Within r²SCAN, Rb2AuBi (Cmcm) is found to have a V/N of 39.8 Å³/atom. ZnMg4O5 (I4/mmm) (+1.2% (001) biaxial strain) was studied in PET-OMat-S+D3(BJ) (machine-learned potential), where its V/N equals 9.6 Å³/atom. Nb2Ta2CN3 (Pmm2) was studied in vdW-DF-cx, where its formation enthalpy equals -1.29 eV per atom. Au2RhSc (P4/mmm) was studied in PBEsol+SOC (remark: doubtful), where its avg. Fermi velocity v_F equals 4.298 10⁵ m/s. Within r2SCAN+D3(BJ)-ATM, SiS2 (P3_221) (under 1.5 GPa) is found to have a calculated minimum direct energy gap of 2.874 eV. Within MACE-MPA-0 (machine-learned potential), BiLa3O3 (C2/m) is found to have a formation enthalpy of -2.92 eV per atom. Within vdW-DF-cx, AgZn2GaO4 (I-42m) is found to have a formation enthalpy of -1.40 eV per atom. Within vdW-DF-C09, Sn5Ge4Si (Imm2) is found to have a V/N of 29.0 Å³/atom. Al3NiCoRu (P4mm) was studied in GGA-PBEsol (remark: doubtful), where its Drude ħω_p (c-axis component) equals 3.393 eV. Within mBEEF, AlAuS2 (P6_3/mmc) is found to have an average electron effective mass of 0.31 m0. BaAlAuGa2 (Imm2) was studied in PET-OMat-S (machine-learned potential), where its V/N equals 23.3 Å³/atom. Within HSE06, GeSi3 (P-6m2) is found to have a min. optical phonon freq. at Γ (imag. as negative) of 73.44 cm^-1. Within N12, Sn2ScLiO6 (R3) (uniaxial [0001] strain of -1.2%) is found to have a strain energy of 1.101 meV per atom and a uniaxial stress (+ tensile, − compressive) of -2.242 GPa. Within LAK, CsInI2 (R-3m) is found to have a V/N of 52.6 Å³/atom. Within r²SCAN, Zn2MgO3 (P3m1) (under 10 GPa) is found to have a relative change in volume ΔV/V_0 of -5.930 %. ScLi2RbAs2 (P-3m1) was studied in AM05, where its V/N equals 22.3 Å³/atom. GaSc4N5 (I4/m) was studied in LDA (remark: doubtful: it includes the strain energy of another functional's geometry), where its formation enthalpy equals -1.87 eV per atom. Sr2STe (R-3m) was studied in PET-OMAD-S (machine-learned potential), where its Voigt–Reuss–Hill shear modulus equals 27.01 GPa, its polycrystalline Young's modulus (Hill) equals 67.40 GPa, its single-crystal elastic constant C11 equals 76.74 GPa, its single-crystal elastic constant C12 equals 24.44 GPa, its single-crystal elastic constant C13 equals 31.38 GPa and its single-crystal elastic constant C33 equals 72.86 GPa. Within GGA-PBEsol, Sn2Si3 (Imm2) is found to have a DOS near E_F (about ±0.4 eV) of 0.112 states/eV per atom. Cu2HgCd2S5 (R3m) was studied in r²SCAN, where its formation enthalpy equals -0.40 eV per atom. SrMgNI (P-3m1) was studied in TM, where its average electron effective mass equals 0.21 m0. Within GGA-PBEsol, Ni4CaSiP2 (P4/mmm) is found to have a V/N of 13.1 Å³/atom. ScAlO3 (R-3c) was studied in MN15-L, where its calculated minimum direct energy gap equals 5.176 eV. Within r²SCAN, SrLaAu2P2 (P-3m1) is found to have a V/N of 22.8 Å³/atom.